Formula, Symmetry, Case, Method, Remark, Result
wurtzite ZnO, "P63mc, hexagonal", "tellurium substituting for oxygen, charge +1, spin 1/2, about C1 symmetry, nucleus: O with 4 Zn at 1.95 to 1.99 Å, 3.42 Å from the atom with the most spin", PBEsol on HSE06 geometries, -, isotropic ¹⁷O hyperfine coupling a -8.69 MHz; axial ¹⁷O hyperfine coupling b (A∥ = a + 2b) -6.05 MHz; quadrupole coupling eQVzz/h of ¹⁷O -1.06 MHz; net spin on the atom (in its Voronoi cell) 0.039 electrons
monoclinic HfO2, P21/c, "Si on Hf's site next to W on Hf's site, charge 0, spin 1, about C1 symmetry, nucleus: O with 1 Si at 1.70 Å, 1 W at 2.36 Å and 2 Hf at 2.42 to 2.77 Å, 2.36 Å from the atom with the most spin", DD-PBE0 on HSE06 geometries, -, isotropic ¹⁷O hyperfine coupling a -12.8 MHz; axial ¹⁷O hyperfine coupling b (A∥ = a + 2b) -1.65 MHz; quadrupole coupling eQVzz/h of ¹⁷O -5.65 MHz; net spin on the atom (in its Voronoi cell) 0.043 electrons
α-Al2O3, R-3c, "Au on Al's site, charge +1, spin 1/2, about C1 symmetry, nucleus: O with 3 Al at 1.82 to 1.95 Å and 1 Au at 2.10 Å, 2.1 Å from the atom with the most spin", DD-PBE0 on HSE06 geometries, -, isotropic ¹⁷O hyperfine coupling a -87.2 MHz; axial ¹⁷O hyperfine coupling b (A∥ = a + 2b) -37.8 MHz; quadrupole coupling eQVzz/h of ¹⁷O -4.15 MHz; net spin on the atom (in its Voronoi cell) 0.211 electrons
quartz (SiO2), "P3221, trigonal", "defect pair of a sodium interstitial and zirconium substituting for silicon, charge 0, spin 1/2, about C1 symmetry, nucleus: O with 1 Si at 1.59 Å, 1 Zr at 2.06 Å and 1 Na at 2.25 Å, 2.06 Å from the atom with the most spin", PBEsol on HSE06 geometries, this charge is never the stable one, isotropic ¹⁷O hyperfine coupling a -8.43 MHz; axial ¹⁷O hyperfine coupling b (A∥ = a + 2b) -3.07 MHz; quadrupole coupling eQVzz/h of ¹⁷O -2.65 MHz; net spin on the atom (in its Voronoi cell) 0.052 electrons
rutile TiO2, P42/mnm, "Ga on Ti's site next to interstitial H, charge -1, spin 1/2, about C1 symmetry, nucleus: O with 3 Ti at 1.86 to 2.04 Å, 2.04 Å from the atom with the most spin", DFT-HSE06, -, isotropic ¹⁷O hyperfine coupling a 5.91 MHz; axial ¹⁷O hyperfine coupling b (A∥ = a + 2b) -2.77 MHz; net spin on the atom (in its Voronoi cell) 0.015 electrons; net s spin on the atom (in its PAW sphere) -0.001 electrons; net p spin on the atom (in its PAW sphere) -0.008 electrons
periclase (MgO), -, "defect pair of nitrogen substituting for oxygen and lithium substituting for magnesium, charge 0, spin 1, about C2v symmetry, nucleus: O with 5 Mg at 2.06 to 2.09 Å and 1 Li at 2.16 Å, 2.98 Å from the atom with the most spin, mean of 4 alike", DD-PBE0 on HSE06 geometries, -, isotropic ¹⁷O hyperfine coupling a -2.94 MHz; axial ¹⁷O hyperfine coupling b (A∥ = a + 2b) -2.62 MHz; quadrupole coupling eQVzz/h of ¹⁷O -0.45 MHz; net spin on the atom (in its Voronoi cell) 0.026 electrons
m-ZrO2, -, "defect pair of magnesium substituting for zirconium and carbon substituting for oxygen, charge -1, spin 1/2, on the O site with 3 Zr at a mean 2.09 Å, about C1 symmetry, nucleus: O with 1 C at 1.40 Å, 1 Mg at 2.05 Å and 2 Zr at 2.12 to 2.53 Å, 1.4 Å from the atom with the most spin", r2SCAN on HSE06 geometries, this charge is never the stable one; in a test radical the isotropic part was over 25% off the all-electron value, isotropic ¹⁷O hyperfine coupling a -26.3 MHz; axial ¹⁷O hyperfine coupling b (A∥ = a + 2b) -21.2 MHz
rutile GeO2, P42/mnm, "Mo on Ge's site, charge 0, spin 1, about D2h symmetry, nucleus: O with 2 Ge at 1.87 Å and 1 Mo at 1.97 Å, 1.97 Å from the atom with the most spin, mean of 2 alike", DFT-HSE06, -, isotropic ¹⁷O hyperfine coupling a 4.84 MHz; axial ¹⁷O hyperfine coupling b (A∥ = a + 2b) 1.57 MHz; quadrupole coupling eQVzz/h of ¹⁷O 5.02 MHz; field-gradient asymmetry η 0.44; net spin on the atom (in its Voronoi cell) 0.019 electrons; net s spin on the atom (in its PAW sphere) -0.001 electrons
cubic Y2O3, -, "defect pair of an oxygen monovacancy and zirconium substituting for yttrium, charge 0, spin 1/2, on the Y site with 6 O at a mean 2.28 Å, about C1 symmetry, nucleus: O with 1 Zr at 2.09 Å and 3 Y at 2.28 to 2.34 Å, 2.09 Å from the atom with the most spin", PBEsol on HSE06 geometries, -, isotropic ¹⁷O hyperfine coupling a -1.08 MHz; axial ¹⁷O hyperfine coupling b (A∥ = a + 2b) -3.42 MHz; quadrupole coupling eQVzz/h of ¹⁷O -0.82 MHz; net spin on the atom (in its Voronoi cell) 0.044 electrons
HfZrO4, Pc, "La on Hf's site next to W on Hf's site, polar orthorhombic phase, Hf and Zr in alternate (001) planes, charge -2, spin 3/2, about C1 symmetry, nucleus: O with 2 Zr at 2.06 to 2.19 Å, 1 W at 2.16 Å and 1 La at 2.47 Å, 2.16 Å from the atom with the most spin", DD-PBE0 on HSE06 geometries, -, isotropic ¹⁷O hyperfine coupling a -3.72 MHz; axial ¹⁷O hyperfine coupling b (A∥ = a + 2b) 1.44 MHz; quadrupole coupling eQVzz/h of ¹⁷O -1.38 MHz; net spin on the atom (in its Voronoi cell) 0.083 electrons
ZrSiO4, "I41/amd, tetragonal", "defect pair of yttrium substituting for zirconium and aluminum substituting for silicon, charge -1, spin 1/2, about Cs symmetry, nucleus: O with 1 Si at 1.63 Å and 2 Zr at 2.13 to 2.31 Å, 2.74 Å from the atom with the most spin, mean of 2 alike", PBEsol on HSE06 geometries, -, isotropic ¹⁷O hyperfine coupling a -3.72 MHz; axial ¹⁷O hyperfine coupling b (A∥ = a + 2b) -7.69 MHz; quadrupole coupling eQVzz/h of ¹⁷O 2.37 MHz; net spin on the atom (in its Voronoi cell) 0.047 electrons
tetragonal SrTiO3, "I4/mcm, tetragonal", "rhodium substituting for titanium, charge 0, spin 1/2, about C1 symmetry, nucleus: O with 2 Ti at 1.88 to 2.03 Å and 2 Sr at 2.65 to 2.69 Å, 4.25 Å from the atom with the most spin", DFT-HSE06, some of the distortion may be the host's own, isotropic ¹⁷O hyperfine coupling a -1.17 MHz; axial ¹⁷O hyperfine coupling b (A∥ = a + 2b) -1.49 MHz; quadrupole coupling eQVzz/h of ¹⁷O -1.07 MHz; field-gradient asymmetry η 0.03; net spin on the atom (in its Voronoi cell) 0.008 electrons; net p spin on the atom (in its PAW sphere) 0.007 electrons